## LaCrS3 [Pnma, #62], (001)-oriented surface, 19.4 Å thick
r2SCAN+rVV10 results
γ_surf: 1.04 J/m²

## AgNbSe3 [Cmcm], (100) surface, 3.5 Å film
PBEsol results
γ_surf: 0.58 J/m²

## VW2GeSi5 [Fmm2, #42], (100)-oriented surface, 9.0 Å thick
PBEsol results
workfunction: 4.35 eV

## ZrTi2PtSi4 [Pm, #6], Ag dopant on a Pt site, 1 of 4 replaced
r2SCAN+rVV10 results
remark: doubtful: it includes the strain energy of another functional's geometry
substitutional energy: 1.40 eV

## Sr2AlNbO6 [I4/m, #87], As dopant on an O site (site 1 of 2), 1 of 24 replaced
r2SCAN results
remark: doubtful
total magnetization of the cell: 1 μ_B
maximum site-projected spin moment: 0.355 μ_B

## IrCoGe2 [P4/mmm, #123], (110)-oriented surface, 4.1 Å thick
PBEsol+SOC results
electronic density of states near the Fermi level (within about 0.2 eV): 0.992 states/eV per atom
maximum site-projected spin moment: 0.982 μ_B
largest orbital moment magnitude on any atom: 0.059 μ_B

## MgSnP [P4/nmm, #129]
HSE06 results
electronic density of states near the Fermi level (within about 0.2 eV): 0.203 states/eV per atom

## Pt2AgS3 [P-3m1, #164], neutral Pt antisite on the Ag site, 36-atom supercell, referenced to the pure elements
SCAN results
remark: doubtful: it includes the strain energy of another functional's geometry
E_form: 1.49 eV